the hexagonal SrAg5 (10-10)/cubic TiC (100) interface was studied in r2SCAN+rVV10, where its work of separation equals 1.53 J/m^2, its shortest interatomic distance across the interface equals 2.23 Å and its Φ(film) − Φ(substrate) equals -1.46 eV.

Within r2SCAN+rVV10, the cubic Ag (111)/cubic Co2FeAl (111) interface, coincidence cell 4 is found to have a work of separation of 2.81 J/m^2, a shortest interatomic distance across the interface of 2.56 Å and a Φ(film) − Φ(substrate) of 0.301 eV.

Within r2SCAN+rVV10 with HSE06 band edges, the orthorhombic MoO3 (100)/monoclinic Sb2AsS2 (20-1) interface is found to have a valence band offset Ev(film) − Ev(substrate) of -3.00 eV and a conduction band offset Ec(film) − Ec(substrate) of -0.406 eV.

GaAs/In0.3125Al0.3125Ga0.375As on GaAs(001) was studied in HSE06 with spin–orbit coupling, where its conduction band offset Ec(second layer) − Ec(first layer) equals 0.0220 eV, its valence band offset Ev(first layer) − Ev(second layer) equals 0.0467 eV, its theoretical band gap Eg of the first layer equals 1.30 eV and its theoretical band gap Eg of the second layer equals 1.37 eV.

the YLuO3/Ba0.5Sr0.5Hf0.25Ti0.75O3 interface, pseudomorphic on YLuO3(001) was studied in a dielectric-dependent hybrid with spin–orbit coupling, where its valence band offset Ev(first layer) − Ev(second layer) equals 0.221 eV, its theoretical band gap Eg of the first layer equals 6.36 eV and its theoretical band gap Eg of the second layer equals 3.41 eV.

the orthorhombic Cu2MgSiS4 (110)/trigonal La2O3 (0001) interface was studied in r2SCAN+rVV10 with HSE06 band edges, where its valence band offset Ev(film) − Ev(substrate) equals 1.66 eV and its conduction band offset Ec(film) − Ec(substrate) equals -0.506 eV.

Pnma Ni2Si(101) on Pnma CoB(110) was studied in r2SCAN+rVV10, where its work of separation equals 4.33 J/m^2, its shortest interatomic distance across the interface equals 1.90 Å and its Φ(film) − Φ(substrate) equals -0.495 eV.

Within r2SCAN+rVV10 with HSE06 band edges, a hexagonal MoP (10-10)/cubic Si (111) Schottky contact (remark: this method failed a lab check: a barrier's change between two metals on one substrate) is found to have a Schottky barrier to the conduction band of 0.485 eV and a Schottky barrier to the valence band of 0.631 eV.